First-principles data

otherwise H-saturated Si(001)(2×1), reaction SiH3* + H* → SiH2* + H2(g) (elimination from an adsorbed fragment; the group's H leaves with the other site's H) at the two atoms of one dimer (Ge-SiH3 and Ge-H), 2.36 nm² surface cell by r²SCAN+rVV10 (remark: not checked against measurements; a structure isn't fully relaxed; the path's product lies well above the lowest) => reaction energy (to the adsorbed products, before desorption) 2.33 eV, desorption energy of the gaseous product 0.02 eV
the reaction CNH2* → CNH* + H* on Si-terminated tetragonal WSi2(112) by rev-vdW-DF2 (remark: not checked against measurements; the surface itself rearranges) => reaction energy (each species adsorbed separately) -0.25 eV